Computed values

We ran PBEsol+DMFT on TiPdIn [P-62m] and found that its largest long-lived d-shell local moment in the paramagnetic state is 0.433 μB, its largest instantaneous d-shell magnetic moment is 1.694 μB and its quasiparticle mass renormalization is 1.466. When a neutral Se vacancy (3-fold site) in Ti4MnSe8 [I-4m2] (26-atom cell) is calculated with PBEsol+DMFT, the largest long-lived d-shell local moment in the paramagnetic state is 4.321 μB and the largest instantaneous d-shell magnetic moment is 4.383 μB. We ran PBEsol+DMFT on In3Pd2PtTi3 [P-62m] and found that its largest long-lived d-shell local moment in the paramagnetic state is 0.445 μB, its largest instantaneous d-shell magnetic moment is 1.687 μB and its quasiparticle mass renormalization is 1.487. When the (001) surface of Pt2Pd2Ni5 [C2/m] (11.0 Å film) is calculated with PBEsol+DMFT, the largest long-lived d-shell local moment in the paramagnetic state is 0.695 μB, the largest instantaneous d-shell magnetic moment is 1.068 μB and the quasiparticle mass renormalization is 2.346. We ran PBEsol+DMFT on Co2Fe3Mn [Cmmm] and found that its largest long-lived d-shell local moment in the paramagnetic state is 2.815 μB and its largest instantaneous d-shell magnetic moment is 3.178 μB. We ran PBEsol+DMFT on a neutral Al vacancy in Ti2FeAl3 [P63/mmc] (36-atom cell) and found that its largest long-lived d-shell local moment in the paramagnetic state is 1.035 μB and its largest instantaneous d-shell magnetic moment is 2.025 μB. We ran PBEsol+DMFT on Cu4MnTe4 [I-42m] and found that its largest long-lived d-shell local moment in the paramagnetic state is 3.677 μB and its largest instantaneous d-shell magnetic moment is 3.801 μB. When Mn substituting for Pt in PtN2 [Pa-3] (12.5% Mn) is calculated with PBEsol+DMFT, the largest long-lived d-shell local moment in the paramagnetic state is 3.244 μB and the largest instantaneous d-shell magnetic moment is 3.443 μB. When a NiO6SrTe(11-20) slab [P312] (5.0 Å slab) is calculated with PBEsol+DMFT, the largest long-lived d-shell local moment in the paramagnetic state is 0.213 μB and the largest instantaneous d-shell magnetic moment is 1.277 μB. When the point defect Pd(Al) in Al2NiO4 [I41/amd] (substituted fraction x = 1/8) is calculated with PBEsol+DMFT, the largest long-lived d-shell local moment in the paramagnetic state is 1.905 μB and the largest instantaneous d-shell magnetic moment is 1.935 μB. When H substituting for O (next to 1 Cu) in Ca2CuO3 [Immm] (16.7% H) is calculated with PBEsol+DMFT, the largest long-lived d-shell local moment in the paramagnetic state is 0.006 μB and the largest instantaneous d-shell magnetic moment is 0.259 μB. We ran PBEsol+DMFT on the point defect Vac(Co)^0 in AlCoFeNi [F-43m] (32-atom supercell) and found that its largest long-lived d-shell local moment in the paramagnetic state is 2.538 μB and its largest instantaneous d-shell magnetic moment is 2.741 μB. When the point defect N(C) (site 3 of 4) in C7Ta5V2 [R-3m] (4.76% N doping) is calculated with PBEsol+DMFT, the largest long-lived d-shell local moment in the paramagnetic state is 0.216 μB and the largest instantaneous d-shell magnetic moment is 1.782 μB. We ran PBEsol+DMFT on Ga substituting for Si in FeCoSi [Pnma] (12.5% Ga) and found that its largest long-lived d-shell local moment in the paramagnetic state is 1.468 μB and its largest instantaneous d-shell magnetic moment is 2.122 μB. We ran PBEsol+DMFT on Au2CoSc3 [P4/mmm] and found that its largest long-lived d-shell local moment in the paramagnetic state is 0.379 μB and its largest instantaneous d-shell magnetic moment is 1.471 μB. We ran PBEsol+DMFT on Co2HfSi4TiZr2 [C222] and found that its largest long-lived d-shell local moment in the paramagnetic state is 0.488 μB, its largest instantaneous d-shell magnetic moment is 1.648 μB and its quasiparticle mass renormalization is 1.402.